| compound | symmetry | case | functional | remark | bulk elastic modulus [GPa] | lab value |
|---|---|---|---|---|---|---|
| RuP | Immm | - | GGA-PBEsol | - | 225 | - |
| CsCl-type MnV | - | - | GGA-PBEsol | - | 265 | - |
| MgAgP | P4/nmm | - | BEEF-vdW | - | 75 | - |
| Pt6Cu2Zn | Fmmm | on the lattice of Au6Cu2Zn | PET-OMat-S (machine-learned potential) | - | 114 | - |
| delafossite copper scandium oxide | R-3m | - | SevenNet-l3i5 (machine-learned potential) | - | 130 | - |
| platinum | - | - | LDA | - | 301 | bulk modulus 278.3 GPa (fcc) |
| CoPt7 | Fm-3m | - | HSE06 | doubtful | 255 | - |
| ScAuGa | C2/m | - | PET-OMAD-S (machine-learned potential) | - | 104 | - |
| Nb8Ni3Au | C2/m | - | r²SCAN | - | 190 | - |
| TaRhCoZn | I-4m2 | - | SevenNet-0 (machine-learned potential) | - | 189 | - |
| Sr4ZnCdPb4O2S12 | P-4 | - | HSE12s | - | 40 | - |
| Zr2FeSi2 | C2/m | - | r²SCAN | - | 166 | - |